Calculated properties

| crystal | space group | system | functional | remark | result |
|---|---|---|---|---|---|
| individual Mo atom on the (111) surface of Al | - | - | PBEsol | the same calculation in r2SCAN+rVV10 missed its lab check on barriers; functionals disagree on its spin | E$_d$ (hopping, easiest direction) 0.196 eV; energy barrier for the exchange mechanism with a surface atom 0.108 eV |
| adsorbed SiH$_2$Cl on Mo(111) | - | - | optB88-vdW//rev-vdW-DF2 | the same calculation in rev-vdW-DF2 missed its lab check | formation energy referenced to gas-phase SiH$_4$, HCl and H$_2$ -3.47 eV |
| an isolated pair of neutral V and Pb atoms | - | lowest electronic state found, relative to the separate atoms | scalar-relativistic LDA | not checked against measurements | pair potential V(r) at r = 0.7 Å 769.6 eV; pair potential V(r) at r = 0.8 Å 458.9 eV; pair potential V(r) at r = 0.9 Å 286.8 eV |
| corundum (Al$_2$O$_3$) | - | complex formed by a H interstitial and a Ge-for-Al substitution, global-minimum configuration found for each charge state | r2SCAN | not checked against measurements | lowest principal value of the force dipole tensor at defect charge q = 0 (positive when it dilates the crystal) 0.7 eV; intermediate eigenvalue of the elastic dipole tensor in charge state 0 (positive for lattice expansion) 15.5 eV; elastic dipole tensor, max. principal value (q = 0, > 0 for expansion) 15.5 eV |
| orthorhombic NiSi | Pnma, #62 | vacancy-assisted Ga migration, substitutional on the Si site, paired with a Si vacancy, b < a < c setting | optB86b-vdW on r2SCAN geometries | the same calculation in r2SCAN missed its lab check; an upper bound | extrinsic diffusion activation energy (fixed vacancy concentration) 1.54 eV |
| gaseous AuI | - | name: gold monoiodide | PBE0-D3(BJ)//ωB97X-D3(BJ) | not checked against measurements; probably a little low, as the bonds to iodine come out too short | electron affinity (vertical) 1.94 eV; VDE (anion) 2.18 eV |
| GaN | - | Rh-for-Ga substitution, μ$_{tot}$(q = 0) = 2 μB, μ$_{tot}$(q = -1) = 3 μB | HSE06 | - | generalised configuration coordinate offset ΔQ between the 0 and -1 charge states 1.55 amu^½ Å; largest single-atom relaxation between charge states 0 and -1 0.21 Å |
| monoclinic ZrO2 | P21/c | Ge on Zr's site, net spin 1 μB at charge -1 and 0 μB at charge -2 | r2SCAN | one charge is never the lowest (negative U); the host also self-traps holes; such energies were too low in their lab check | vertical photoluminescence energy for hole capture at charge -2 1.78 eV; E$_{abs}$ for hole photoemission to the valence band from q = -1 (vertical) 3.81 eV |
| amorphous multicomponent oxide with In, Ga and Zn cations in a mole ratio of 3:1:2 | - | O atom (bonded to 2 In, 1 Ga and 1 Zn at 1.95 to 2.43 Å), quenched structure 2, no defects | r2SCAN with semicore states | such values missed their lab check; a learned potential made the glass | ¹⁷O quadrupole coupling constant (C_Q) 2.59 MHz |
| clean Co(0001) | - | I atom (bonded to 3 Co of the surface; one of 2 alike) of reacted SiH2I2 (split into SiH (on Co), H (on Co) and 2 × I (on Co)), coverage = 1.19/nm2 | RPBE ΔSCF on r2SCAN+rVV10 geometries | not checked against measurements; other products may be lower | I 3d5/2 BE shift (after adding the work function of the surface without adsorbates, reference: I attached to Si in SiH$_2$I$_2$ vapor) -2.24 eV |
| regular silicon-silicon bond near the interface of SiO$_2$ on Si(001) | - | 1.6 Å into the Si from interface 2, at a site bonded to 1 O + 3 Si | HISS | one site in one model; shallow levels aren't counted | q for all E$_F$ within the Si band gap 0.00 e |
| Sc single atom + V_S(top) in free-standing 1T-ZrS$_2$ monolayer | - | adsorption minimum, atom coming from beneath the sheet | r2SCAN+rVV10 | the spin state depends on the k-mesh | site-projected moment of Sc (Hirshfeld scheme) 0.03 μ_B; total spin magnetic moment 1 μ_B |
| Si | - | Zn on a lattice site, charge -1, spin 1/2, about Cs symmetry, nucleus: Si with 4 Si at 2.35 to 2.36 Å, 5.98 Å from the atom with the most spin | PBEsol on HSE06 geometries | - | local spin population from Voronoi analysis 0.021 electrons |
| orthorhombic CuHf$_2$Si$_4$ | Cmcm, #63 | at the r2SCAN equilibrium geometry, lattice constants ordered c < a < b | PBEsol + Boltzmann transport with a constant mean free path | the same calculation in r2SCAN missed its lab check; so anisotropic that a polycrystal's value can lie far from the mean | apparent carrier density 1/(e·abs(⟨R$_H$⟩)) at 295 K 1.08 ×10²² cm⁻³; μ$_H$/λ at 295 K (mean free path λ in nm) 2.50 cm²/(V s) |
| Cl interstitial in amorphous In-Zn-O (In:Zn = 1:2) | - | at a site where it rests at charge -1 as a chloride ion, with Cl bonded to Zn at 2.60 Å, In at 2.64 Å, Zn at 2.69 Å, Zn at 2.77 Å, Fermi level at the conduction band minimum, against ½Cl2 | HISS | a learned potential made the glass; not checked against measurements; one site in one model | defect formation energy E^f[X^q] for q = -1 -1.05 eV |
| amorphous InGaZnO$_4$ with a low mass density of 5.53 g cm⁻³ | - | In atom (with a share of the trapped electrons; neighbours O at 2.13, 2.14 and 2.53 Å; nearest metal Ga at 2.77 Å; 3.12 Å from the defect) at interstitial H (charge -1; as a hydroxyl; nearest metals Ga at 2.4 Å, Zn at 2.5 Å, In at 3.1 Å, Ga at 3.4 Å and Zn at 3.6 Å) | r2SCAN | a learned potential made the glass; metals trap two of the electrons, and in HSE06 such forms are almost never as stable as charge +1; includes a lasting rearrangement of the glass | number of s electrons gained within the atom's sphere on introducing the defect 0.22 |
| SiO2 on Si3N4 | - | N atom (bonded to 3 Si at 1.70 to 1.80 Å; 5.7 Å into the amorphous Si3N4 from the interface) in a stack | HSE06 ΔSCF | atoms' shifts narrowly missed their lab check; one small model of the interface | nitrogen 1s binding energy minus its average over the interior of the amorphous Si$_3$N$_4$ layer -0.32 eV |
| H2O adsorbed on bare InAs(110) | - | coverage 0.64 per nm², intact | RPBE-D3//r2SCAN+rVV10 | the same calculation in r2SCAN+rVV10 missed its lab check | electronic adsorption energy ΔE$_{ads}$, exothermic negative -0.66 eV |
| wz-Al$_{0.75}$Sc$_{0.25}$N with a cation-site B concentration of 8.33% | - | (0001) growth plane, -1% biaxial strain, disorder represented by a single quasi-random Al$_{32}$Sc$_{12}$B$_4$N$_{48}$ supercell | r2SCAN+rVV10 | - | effective coordination number of nitrogen 3.2; average bond length of N 1.828 Å |
| SiCl$_2$⁻ formation by DEA to SiCl$_2$·THF with loss of THF in the gas phase | - | thf: tetrahydrofuran | ωB97M-V//ωB97X-D3(BJ) | not checked against measurements | thermochemical threshold at 0 K -0.27 eV |
| Si(OSiH$_3$)$_2$(NH$_2$)-NHSiH$_3$ + OH⁻ reaction in water (Si–N cleavage, silicon oxynitride cluster model) | - | 3 additional explicit water molecules, 1 M etchant, associative mechanism | ωB97M-V/SMD//B3LYP-D4 | this method missed its lab check; probably overstates the barrier, as another protonated group would leave first; ωB97M-V's Si-N barriers are far below those from measured etch rates | gas-phase electronic energy component of the Gibbs free energy of activation at 25 °C 15.8 kJ/mol; continuum solvation component of the Gibbs free energy barrier at 25 °C 44.3 kJ/mol; zero-point vibrational energy (ZPVE) contribution to the Gibbs energy of activation at 25 °C -9.4 kJ/mol; thermal enthalpy correction to ΔG‡ (excluding ZPE) at 25 °C -5.3 kJ/mol; −TΔS‡ at 25 °C 10.9 kJ/mol |
| electron-impact fragmentation of Mo(CO)(N$_2$) gas into the anion Mo(CO)⁻ and the cation N$_2$⁺ | - | - | B2GP-PLYP-D3(BJ)//ωB97X-D3(BJ) | not checked against measurements; a ground state's spin is unsure | thermochemical threshold at 0 K 15.63 eV |
| orthorhombic TiSi$_2$ | Fddd, #70 | C54-type, b < a < c setting, uniaxial deformation normal to the (001) plane, zero transverse strain | r2SCAN | not checked against measurements; approximate; only a few wavevectors were tested | ideal strength (true stress, limited by elastic instability) 25.0 GPa; tensile engineering strain at first instability 9.1 % |
| Rh | - | structure optimized with r2SCAN | HSE06 + Boltzmann transport with a constant mean free path | not checked against measurements | orbital contribution to the transverse MR ratio (3-axis avg., B·λ = 100 T·nm) 0.73 %; orbital contribution to the transverse MR ratio (3-axis avg., B·λ = 1000 T·nm) 20 %; longitudinal orbital MR (three-axis average, field × mean free path = 100 T nm) 0.50 %; longitudinal orbital MR (three-axis average, field × mean free path = 1000 T nm) 9.4 % |